MgSi (P21/m, No. 11), tungsten dissolved at low concentration | DFT (r2SCAN) | solution energy of W 1.09 eV | W solution enthalpy at saturation 2.03 eV | volume change per W solute atom -17.7 Å3
Ti4N5 (I4/m, No. 87), tungsten dissolved at low concentration | DFT (r2SCAN) | solution energy of W -1.38 eV | W solution enthalpy at saturation 0.03 eV | volume change per W solute atom 1.0 Å3